First-principles data

HSE06 gives Cu2ZnSiTe3S (Pc, monoclinic) a volume of 24.6 Å³ per atom.

r²SCAN+SOC predicts that PoCl2 (Fm-3m) has a calculated minimum vertical band gap of 1.626 eV.